{"compound": "SrBON", "space_group": "P2₁/c, #14", "system": "(011) surface plane, terminated by SrN over SrO, from the bulk band edges", "method": "r²SCAN", "ionization potential [eV]": 3.79}
{"compound": "SnPt₂O₆", "space_group": "C2/m, #12", "method": "r2SCAN+rVV10", "energy of exfoliation [meV Å⁻²]": 27.4, "per-atom exfoliation energy [meV per atom]": 78, "exfoliation energy for a more favorable stacking order [meV Å⁻²]": 28.1}
{"compound": "GaHf₂N", "space_group": "R3̄m, #166", "system": "(101̄1) surface plane, terminated by a half-occupied layer of Ga over Hf", "method": "r²SCAN", "vacuum work function [eV]": 3.96}
{"compound": "3C-carborundum", "space_group": "F4̄3m, #216", "system": "O(C)-Hᵢ associate", "method": "HSE06", "remark": "shallow levels aren't counted", "upper limit of the stable charge-state range [e]": 3, "q_min (most negative stable charge) [e]": 1}
{"compound": "bixbyite indium sesquioxide", "space_group": "Ia3̄, #206", "system": "F(O)-Ga(In) associate", "method": "HSE06", "total magnetization for charge state q = +1 [μB]": 0}
{"compound": "La3InO6", "space_group": "Cmc21", "system": "interstitial La", "method": "DD-RSH-CAM", "(+3/+1) thermodynamic transition level above the valence band edge [eV]": 3.91, "(+3/+1) thermodynamic transition level below the conduction band edge [eV]": 1.53}
{"compound": "AgAu2F8", "space_group": "P-1", "method": "r2SCAN+rVV10", "magnetic moment [μB per atom]": 0.00}
{"compound": "Cu₂Cd₀.₅Zn₀.₅GeS₄", "space_group": "Pmn2₁, #31", "system": "randomly substituted solid solution", "method": "HSE06", "calculated bandgap energy [eV]": 1.74}
{"compound": "wurtsalt ZrZnN₂", "method": "r²SCAN", "E_f [eV atom⁻¹]": -1.12}
{"compound": "ordered CdTe₀.₂₅Se₀.₅S₀.₂₅", "space_group": "I4̄2m, #121", "system": "F(S) defect", "method": "r2SCAN+rVV10 with HSE06 band edges", "remark": "further charges may be stable", "(+1/-1) thermodynamic transition level above the valence band edge [eV]": 1.40, "(+1/-1) thermodynamic transition level below the conduction band edge [eV]": 0.16}
{"compound": "Ga₂CuZr", "space_group": "P4/mmm, #123", "system": "(001) surface plane, terminated by ZrCu over 2 Ga", "method": "r²SCAN", "vacuum work function [eV]": 3.74}
{"compound": "β-indium(II) selenide", "system": "N(Se) defect, under the most favorable growth conditions for the defect", "method": "r2SCAN+rVV10 with HSE06 band edges", "formation energy at the VBM for charge state +1 [eV]": 3.32, "formation energy at the VBM for charge state 0 [eV]": 2.53, "formation energy at the VBM for charge state -1 [eV]": 2.93}
{"compound": "RhPS", "space_group": "Pca2₁, #29", "system": "(100) surface plane, terminated by PS over Rh, from the bulk band edges", "method": "r²SCAN", "ionization potential [eV]": 5.93}
{"compound": "TlBaVO4", "space_group": "Pnma", "system": "(001) surface, ending in Ba over 2 O, from the bulk band edges", "method": "HSE06", "EA [eV]": 0.51}
{"compound": "Al₂Ba₃Si₂", "space_group": "Immm, #71", "system": "(011) surface plane, terminated by Ba over Ba and Si", "method": "r²SCAN", "vacuum work function [eV]": 2.46}
{"compound": "CaVO3", "space_group": "C2/m", "method": "r²SCAN", "magnetic moment [μB per atom]": 0.20}